## the intermediate in the aqueous oxidation of the Ge-Si bond of GeH(SiH3)(OH)-SiH3 (a cluster model of SiGe) by H2O2 with NH3, 3 further explicit waters, etchant at 1 mol/L, its parts already together, multistep oxidation; at this point: with the bond whole
ωB97M-V/SMD//B3LYP-D4 results
Wiberg bond order (WBO) of the germanium–silicon bond to the leaving group: 0.91
IAO-derived charge of the germanium center: 0.40 e
partial charge on the leaving silicon from intrinsic atomic orbital analysis: 0.59 e

## earliest intermediate in the cleavage of the Ge-Si bond joining GeH(OH)2 to SiH3 (a SiGe cluster model) by aqueous HF2⁻ accompanied by NH4⁺, 3 further explicit waters, etchant at 1 mol/L, its parts already together, associative path; at this point: adduct
ωB97M-V/SMD//B3LYP-D4 results
Wiberg bond order (WBO) of the germanium–silicon bond to the leaving group: 0.94
IAO-derived charge of the germanium center: 1.04 e
partial charge on the leaving silicon from intrinsic atomic orbital analysis: 0.40 e
WBI(Ge–F, new bond): 0.36

## second transition state for hydrolysis of the Ge–Si bond in the SiGe cluster model Ge(SiH3)(OH)2-SiH3 in water, 4 further explicit waters, in pure water, associative path; at this point: Ge-Si breaks
ωB97M-V/SMD//B3LYP-D4 results
Wiberg bond order (WBO) of the germanium–silicon bond to the leaving group: 0.09
IAO-derived charge of the germanium center: 1.30 e
partial charge on the leaving silicon from intrinsic atomic orbital analysis: -0.29 e